Q: What does r2SCAN meta-GGA give for CaYIn$_6$ [P4/mmm, #123]?
A: The compression modulus is 51 GPa.

Q: What does r2SCANh give for CaMg$_7$Zn$_{16}$As$_{16}$ [C2/m, #12]?
A: The E$_f$ is -0.5 eV atom⁻¹.

Task: estimate the r2SCAN+rVV10 result for the (21-32) surface of Zr$_5$Sb$_3$S [P6$_3$/mcm, #193].
Answer: work function 3.9 eV

Q: What does r2SCAN+rVV10 give for ErHg$_2$Pb [P4/mmm, #123]?
A: The E$_f$ is -0.4 eV atom⁻¹.

Task: estimate the the study of doping limits (r2SCAN, against HSE06's band edges) result for Rb$_2$Ca(SeO$_3$)$_2$ [R-3m, #166].
Answer: n-type Fermi-level limit below E$_C$ 2.26 eV and VBM-referenced Fermi energy at the hole-doping limit 0.34 eV

Q: What does r2SCAN meta-GGA give for a neutral magnesium monovacancy in MgIrSn [F-43m, #216]?
A: The vacancy-induced Δμ$_{tot}$ is 0.00 μ_B.

Q: What does r2SCAN meta-GGA give for the (0001) surface of BaGeTeO6 [P312]?
A: The surface energy γ is 0.9 J/m2.

Task: estimate the HSE06 hybrid DFT result for MgHgZn$_2$Se$_4$ [I-42m, #121].
Answer: calculated bandgap energy 2.0 eV

Q: What does HSE06 hybrid DFT give for Ba$_4$BiFeO$_8$ [Cmmm, #65]?
A: The calculated smallest direct gap is 2.21 eV.

Q: What does r2SCAN meta-GGA give for BiInO4 [I41md]?
A: The shear modulus is 60 GPa and the Young's modulus is 159 GPa.

Task: estimate the the study of a defect in HSE06 (with r2SCAN's lattice and size correction) result for silicon substituting for magnesium in MgZn$_2$Se$_3$ [Cc, #9].
Answer: E$_C$ − E$_D$ (HSE06) 0.87 eV and deepest defect energy level above the VBM or below the CBM, whichever is closer (DFT-HSE06) 0.87 eV

Q: What does r2SCAN meta-GGA give for the (100) surface of Sc$_6$In$_2$O [Fm-3m, #225]?
A: The ΔE$_{ads}$ of undissociated NH$_3$ at the r²SCAN level is -0.91 eV.

Task: estimate the r2SCAN+rVV10 result for the (001) surface of AgIn2SbTe2 [I-4m2].
Answer: IP 5.1 eV

Task: estimate the r2SCAN meta-GGA result for DyZnAl [P6$_3$/mmc, #194].
Answer: average volume per atom 20 A^3/atom

Q: What does r2SCAN+rVV10 give for the (110) surface of PdSeO$_4$ [C2/c, #15]?
A: The CBM depth below vacuum (semi-local functional) is 5.35 eV and the semi-local DFT ionization potential (IP) is 6.93 eV.

Q: What does r2SCAN meta-GGA give for the (20-1) surface of ScMo$_2$O$_6$ [P2$_1$/c, #14]?
A: The surface energy γ is 1.3 J/m2.